First-principles data

the double perovskite Ca$_2$NiWO$_6$(111) surface was studied in r2SCAN+U, where its surface energy γ equals 1.2 J m-2.

the CoNiPt$_2$(102) surface (space group P4/mmm) was studied in r2SCAN, where its surface energy γ equals 1.8 J m-2.

Within r2SCAN, the Mg$_4$Ag$_2$Ga$_5$(101) surface (space group P2/m) is found to have a surface energy γ of 0.8 J m-2.

the Zr$_2$Te$_3$(2-1-16) surface (space group R-3) was studied in r2SCAN+rVV10, where its surface energy γ equals 0.7 J m-2.

Within r2SCAN, the Mg$_4$Ag$_3$Sn(11-20) surface (space group R-3m) is found to have a surface energy γ of 0.7 J m-2.

Within r2SCAN+rVV10, the (22-1) surface of TmSb15Br48 (space group Cm) is found to have a surface energy γ of 0.2 J m-2.

Within PBEsol, the (010) surface of Ti4Nb3Mo2 (space group P-1) is found to have a surface energy γ of 2.2 J m-2.

the Zr$_4$Fe$_2$N(100) surface (space group Fd-3m) was studied in r2SCAN, where its surface energy γ equals 2.2 J m-2.

Within r2SCAN+rVV10, the CuHg$_2$InSe$_4$(11-1) surface (space group Cm) is found to have a surface energy γ of 0.3 J m-2.

the Fe$_3$Ni$_6$Zn(101) surface (space group P2$_1$/m) was studied in r2SCAN, where its surface energy γ equals 2.4 J m-2.

Within r2SCAN+rVV10, the (105) surface of SrTh2As3 (space group Immm) is found to have a surface energy γ of 1.1 J m-2.

the TaFeSi$_2$(121) surface (space group Immm) was studied in r2SCAN, where its surface energy γ equals 2.3 J m-2.

the L12 scandium trialuminide(100) surface was studied in LDA, where its surface energy γ equals 1.6 J m-2.

Within PBEsol, the ordered Hf$_{0.5}$Zr$_{0.5}$C(110) surface (space group P4/mmm) is found to have a surface energy γ of 1.9 J m-2.

the HfTaPd$_6$(111) surface (space group P4/mmm) was studied in r2SCAN, where its surface energy γ equals 2.1 J m-2.

the Rb$_2$NaYCl$_6$(110) surface (space group Fm-3m) was studied in r2SCAN, where its surface energy γ equals 0.2 J m-2.